First-principles data

Task: estimate the r2SCAN result for migration of the O interstitial in fcc Rh (path: the lowest for long-range travel) (remark: the same calculation in PBEsol missed its lab check).
Answer: lowest principal value of the saddle's elastic dipole less the ground state's orientation average (positive if it expands the crystal) -6.0 eV, middle principal value of the saddle's elastic dipole less the ground state's orientation average (positive if it expands the crystal) 4.8 eV and highest principal value of the saddle's elastic dipole less the ground state's orientation average (positive if it expands the crystal) 4.8 eV

Q: What does RPBE give for H migration by the interstitial mechanism in Ni (Fm-3m) (path: the lowest for long-range travel) (remark: this method missed its lab check)?
A: The lowest principal value of the saddle's elastic dipole less the ground state's orientation average (positive if it expands the crystal) is -0.7 eV, the middle principal value of the saddle's elastic dipole less the ground state's orientation average (positive if it expands the crystal) is 2.3 eV and the highest principal value of the saddle's elastic dipole less the ground state's orientation average (positive if it expands the crystal) is 2.3 eV.

Q: What does r2SCAN give for migration of the As interstitial in wurtzite BeO (path: the lowest for long-range travel, charge -1) (remark: a rival form or path lies close; not checked against measurements)?
A: The lowest principal value of the saddle's elastic dipole less the ground state's orientation average (positive if it expands the crystal) is -10.9 eV, the middle principal value of the saddle's elastic dipole less the ground state's orientation average (positive if it expands the crystal) is 0.4 eV and the highest principal value of the saddle's elastic dipole less the ground state's orientation average (positive if it expands the crystal) is 15.0 eV.

Task: estimate the PBEsol result for migration of the N interstitial in Au (Fm-3m, cubic) (path: the lowest for long-range travel) (remark: this method missed its lab check).
Answer: lowest principal value of the saddle's elastic dipole less the ground state's orientation average (positive if it expands the crystal) -2.7 eV, middle principal value of the saddle's elastic dipole less the ground state's orientation average (positive if it expands the crystal) 1.2 eV and highest principal value of the saddle's elastic dipole less the ground state's orientation average (positive if it expands the crystal) 1.2 eV

Task: estimate the HSE06 result for migration of the In interstitial in zincblende SiC (path: the lowest for long-range travel, charge +3) (remark: not checked against measurements).
Answer: lowest principal value of the saddle's elastic dipole less the ground state's orientation average (positive if it expands the crystal) -8.9 eV, middle principal value of the saddle's elastic dipole less the ground state's orientation average (positive if it expands the crystal) -5.0 eV and highest principal value of the saddle's elastic dipole less the ground state's orientation average (positive if it expands the crystal) 22.7 eV

Q: What does r2SCAN give for migration of the La interstitial in bixbyite In2O3 (Ia-3, cubic) (path: the lowest for long-range travel, charge +3) (remark: not checked against measurements)?
A: The lowest principal value of the saddle's elastic dipole less the ground state's orientation average (positive if it expands the crystal) is 0.4 eV, the middle principal value of the saddle's elastic dipole less the ground state's orientation average (positive if it expands the crystal) is 13.5 eV and the highest principal value of the saddle's elastic dipole less the ground state's orientation average (positive if it expands the crystal) is 18.2 eV.

Q: What does PBEsol give for vacancy-assisted diffusion of substitutional Nb on Ir sites in fcc Ir (Fm-3m, cubic) (path: the lowest for long-range travel) (remark: a rival form or path lies close; this method missed its lab check)?
A: The lowest principal value of the saddle's elastic dipole less the ground state's orientation average (positive if it expands the crystal) is -4.4 eV, the middle principal value of the saddle's elastic dipole less the ground state's orientation average (positive if it expands the crystal) is 6.4 eV and the highest principal value of the saddle's elastic dipole less the ground state's orientation average (positive if it expands the crystal) is 21.1 eV.

Task: estimate the r2SCAN result for H migration by the interstitial mechanism in Nb (Im-3m) (path: the lowest for long-range travel) (remark: an unconfirmed saddle; the same calculation in PBEsol missed its lab check).
Answer: lowest principal value of the saddle's elastic dipole less the ground state's orientation average (positive if it expands the crystal) -2.0 eV, middle principal value of the saddle's elastic dipole less the ground state's orientation average (positive if it expands the crystal) -1.0 eV and highest principal value of the saddle's elastic dipole less the ground state's orientation average (positive if it expands the crystal) 3.0 eV

Q: What does HSE06 give for Cu migration by the interstitial mechanism in HfSiO4 (I41/amd) (path: the lowest for long-range travel along one line, charge +2) (remark: the supercell may bias an open shell's anisotropy; not checked against measurements)?
A: The lowest principal value of the saddle's elastic dipole less the ground state's orientation average (positive if it expands the crystal) is -0.5 eV, the middle principal value of the saddle's elastic dipole less the ground state's orientation average (positive if it expands the crystal) is 1.6 eV and the highest principal value of the saddle's elastic dipole less the ground state's orientation average (positive if it expands the crystal) is 2.0 eV.

Q: What does r2SCAN give for vacancy-assisted diffusion of substitutional N on C sites in rocksalt TiC (path: the lowest for long-range travel) (remark: a rival form or path lies close; not checked against measurements)?
A: The lowest principal value of the saddle's elastic dipole less the ground state's orientation average (positive if it expands the crystal) is 6.5 eV, the middle principal value of the saddle's elastic dipole less the ground state's orientation average (positive if it expands the crystal) is 9.5 eV and the highest principal value of the saddle's elastic dipole less the ground state's orientation average (positive if it expands the crystal) is 24.9 eV.

Task: estimate the HSE06 result for migration of the Cr interstitial in wurtzite GaN (P63mc, hexagonal) (path: the lowest for long-range travel within one plane, charge +3) (remark: the supercell may bias an open shell's anisotropy; not checked against measurements).
Answer: lowest principal value of the saddle's elastic dipole less the ground state's orientation average (positive if it expands the crystal) 2.3 eV, middle principal value of the saddle's elastic dipole less the ground state's orientation average (positive if it expands the crystal) 8.1 eV and highest principal value of the saddle's elastic dipole less the ground state's orientation average (positive if it expands the crystal) 12.3 eV

Task: estimate the HSE06 result for Co migration by the interstitial mechanism in monoclinic HfO2 (P21/c) (path: the lowest for long-range travel within one plane, charge 0) (remark: a rival form or path lies close; the supercell may bias an open shell's anisotropy; not checked against measurements).
Answer: lowest principal value of the saddle's elastic dipole less the ground state's orientation average (positive if it expands the crystal) -0.4 eV, middle principal value of the saddle's elastic dipole less the ground state's orientation average (positive if it expands the crystal) 15.4 eV and highest principal value of the saddle's elastic dipole less the ground state's orientation average (positive if it expands the crystal) 18.4 eV

Task: estimate the r2SCAN result for Ti migration by the interstitial mechanism in β-Ga2O3 (C2/m) (path: the lowest for long-range travel along one line, charge +4) (remark: a rival form or path lies close; not checked against measurements).
Answer: lowest principal value of the saddle's elastic dipole less the ground state's orientation average (positive if it expands the crystal) -10.1 eV, middle principal value of the saddle's elastic dipole less the ground state's orientation average (positive if it expands the crystal) -0.3 eV and highest principal value of the saddle's elastic dipole less the ground state's orientation average (positive if it expands the crystal) 20.3 eV

Q: What does HSE06 give for migration of the vanadium interstitial in alpha-quartz SiO2 (P3221, trigonal) (path: the lowest for long-range travel along one line, charge +2) (remark: the supercell may bias an open shell's anisotropy; not checked against measurements)?
A: The lowest principal value of the saddle's elastic dipole less the ground state's orientation average (positive if it expands the crystal) is -3.1 eV, the middle principal value of the saddle's elastic dipole less the ground state's orientation average (positive if it expands the crystal) is 1.5 eV and the highest principal value of the saddle's elastic dipole less the ground state's orientation average (positive if it expands the crystal) is 3.4 eV.

Task: estimate the HSE06 result for migration of the In interstitial in alpha-Ge (path: the lowest for long-range travel, charge +1) (remark: a rival form or path lies close; the same calculation in r2SCAN missed its lab check).
Answer: lowest principal value of the saddle's elastic dipole less the ground state's orientation average (positive if it expands the crystal) -4.0 eV, middle principal value of the saddle's elastic dipole less the ground state's orientation average (positive if it expands the crystal) 4.3 eV and highest principal value of the saddle's elastic dipole less the ground state's orientation average (positive if it expands the crystal) 8.0 eV

Q: What does HSE06 give for migration of the F interstitial in theta-Al2O3 (path: the lowest for long-range travel along one line, charge -1) (remark: not checked against measurements)?
A: The lowest principal value of the saddle's elastic dipole less the ground state's orientation average (positive if it expands the crystal) is -12.1 eV, the middle principal value of the saddle's elastic dipole less the ground state's orientation average (positive if it expands the crystal) is -0.1 eV and the highest principal value of the saddle's elastic dipole less the ground state's orientation average (positive if it expands the crystal) is 4.9 eV.